First-principles data

amorphous Ga-Zn oxide (Ga:Zn = 2:1), Ga atom (bonded to 4 O; 3.61 Å from the defect) at an O vacancy holding two H (charge +2; as one H on metal and a hydroxyl; the missing O was bonded to 2 Ga and 2 Zn; nearest metals Ga at 1.7 Å, Ga at 2.3 Å, Zn at 2.4 Å, Zn at 2.5 Å and Ga at 3.5 Å) by LAK on r2SCAN geometries (remark: such values missed their lab check; a learned potential made the glass) => ⁷¹Ga QCC (C_Q) -14.6 MHz
an α-In2Se3-type monolayer of GaInS2Se (S-Ga-Se-In-S from the bottom), the polar form is the one with its fourfold metal below, in the reversed form with its fourfold metal above, on the polar form's lattice by DFT (PBEsol) (remark: not checked against measurements) => relative energy (polar phase set to zero) 310.80 meV per 5-atom cell, electrostatic potential offset of the upper vacuum from the lower vacuum 1.160 V